ferroelectric orthorhombic ZrO2, point defect C_Zr
functional: DD-RSH-CAM
remark: the carriers may be the host's own; a charge may not be stable; a further charge may be stable
most positive stable charge: 3 e

Al1 In1 P2 [P-4m2], point defect Mo_Al
functional: HSE06
most positive stable charge: 1 e
lowest stable defect charge state: -1 e

zinc-blende GaSb [F-43m], point defect Ag_Ga
functional: HSE06
remark: a further charge may be stable
most positive stable charge: 0.00 e
lowest stable defect charge state: -2 e

Hf1 O4 Si1 [I41/amd], point defect Cd_Hf
functional: r²SCAN with HSE06 band edges
remark: a further charge may be stable
most positive stable charge: 0.00 e
lowest stable defect charge state: -2 e

luzonite Ga3AlAs4 [P-43m], point defect Si_Al, alloy with an ordered atomic arrangement
functional: DD-RSH-CAM
remark: this method missed its lab check
most positive stable charge: 1 e
lowest stable defect charge state: 0.00 e

rock-salt PbSe, point defect Br_Se
functional: r²SCAN+rVV10 with HSE06 band edges
remark: a further charge may be stable; this method missed its lab check
most positive stable charge: 1 e
lowest stable defect charge state: 0.00 e